Formula, Symmetry, System, Method, Remark, Result
Ru2Ni9As, P4/mmm, -, PBEsol, -, density 10.01 g/cm³; mean distance to the nearest neighbour 2.503 Å; lattice constant a 3.539 Å; lattice constant c 10.66 Å; mean distance from the Ru site to its 12 nearest neighbours 2.507 Å
LiOsP₂O₆, No. 160, -, PBEsol, -, largest spin moment on one atom 1.860 μB
TiWAs, No. 189, -, PBEsol, -, formation energy -0.46 eV/atom
Zr₂S₃, No. 12, "-2.25% uniaxial strain along [100], other dimensions held", GFN1-xTB (tight binding), -, "density of states within about 0.2 eV of the Fermi level 2.514 states/eV per atom; energy relative to the unstrained cell 2.305 meV/atom; uniaxial stress, positive in tension -2.088 GPa"
Sr₂CdGeN, No. 11, -, HSE06, -, volume 25.1 Å³/atom
Cr₃Fe₂Co₂, No. 8, -, r²SCAN, -, magnetic moment 1.22 μB/atom
CoPtPd2, Pmmm, -, HSEsol, -, calculated band gap 0.00 eV
Pd₂NiGa, No. 123, -, PBEsol, -, density of states within about 0.2 eV of the Fermi level 0.893 states/eV per atom; mean Fermi velocity 2.690 10⁵ m/s; spin polarisation near the Fermi level -32.29 %; shear modulus (Hill average) 59.72 GPa; Young's modulus (Hill average) 162.1 GPa; elastic constant C11 251.1 GPa
MgCdB4, Cm, -, r2SCAN+D4, doubtful: it includes the strain energy of another functional's geometry, energy relative to the Pmmm order -3.080 meV/atom
TiNbN₂, No. 123, -, vdW-DF-cx, -, volume 10.2 Å³/atom
VIr4Fe3, I4/mmm, -, LDA, not the ground state, density of states within about 0.2 eV of the Fermi level 1.146 states/eV per atom; spin polarisation near the Fermi level -21.50 %; largest spin moment on one atom 2.571 μB
BaLa₂MnS₅, No. 140, spins ferromagnetic, PBEsol, -, formation energy -1.89 eV/atom